Simulation summary

K$_3$TaTe$_5$ [#189]; r2SCAN+rVV10; ΔH$_f$ -0.83 eV atom⁻¹
V$_3$Co$_2$Ru$_4$Be$_3$ [#156]; r²SCAN; ΔH$_f$ -0.37 eV atom⁻¹
zinc fluorozirconate [#148], without spin polarization; r²SCAN; ΔH$_f$ -3.48 eV atom⁻¹
K$_3$Nb$_2$W$_2$O$_{12}$ [#115]; PBE; ΔH$_f$ -2.35 eV atom⁻¹
NaB$_2$F$_7$ [#1]; r²SCAN; ΔH$_f$ -3.10 eV atom⁻¹
RaFeO$_3$ [#166]; r2SCAN+U; ΔH$_f$ -2.11 eV atom⁻¹
BaFe2N2 [Ibam]; r²SCAN; ΔH$_f$ -0.44 eV atom⁻¹
double perovskite lanthanum magnesium titanate; r²SCAN; ΔH$_f$ -3.57 eV atom⁻¹
Rb$_3$WTe$_4$ [#63]; r2SCAN+rVV10; ΔH$_f$ -0.66 eV atom⁻¹
Cs$_3$Na$_3$Se$_4$Cl$_2$ [#189]; r²SCAN; ΔH$_f$ -1.37 eV atom⁻¹
Ar$_4$CsKTe [#160]; r²SCAN; ΔH$_f$ -0.48 eV atom⁻¹
Ca2FeCrO6 [P21/c]; r2SCAN+U; ΔH$_f$ -2.43 eV atom⁻¹
NiCoAlO$_4$ [#13]; r2SCAN+U; ΔH$_f$ -1.98 eV atom⁻¹
titanium(III) oxide chloride [#59]; r2SCAN+U+rVV10; ΔH$_f$ -2.66 eV atom⁻¹ [expt.: formation enthalpy = -761.5 kJ/mol (FeOCl type, 298 K)]
Li$_2$BaCr$_2$O$_8$ [#148]; r²SCAN; ΔH$_f$ -2.33 eV atom⁻¹
Li$_2$SrBe(PO$_4$)$_2$ [#2], without spin polarization; r²SCAN; ΔH$_f$ -2.77 eV atom⁻¹
Cs$_2$AgCl$_4$ [#64]; HSEsol; ΔH$_f$ -1.45 eV atom⁻¹
TiGeO$_4$ [#109]; r²SCAN; ΔH$_f$ -2.52 eV atom⁻¹
Lu$_2$GeO$_5$ [#15]; r²SCAN; ΔH$_f$ -3.14 eV atom⁻¹
LaRhPtGa3 [P-6m2]; PBE; ΔH$_f$ -0.75 eV atom⁻¹
Tl$_2$Ag$_3$InTe$_4$ [#11]; r2SCAN+rVV10; ΔH$_f$ -0.25 eV atom⁻¹
CuZr$_6$N$_3$ [#162]; rev-vdW-DF2; ΔH$_f$ -1.07 eV atom⁻¹
CsAcTe$_2$ [#166]; PBE; ΔH$_f$ -1.51 eV atom⁻¹
Lu$_6$VSb$_2$ [#189]; r²SCAN; ΔH$_f$ -0.56 eV atom⁻¹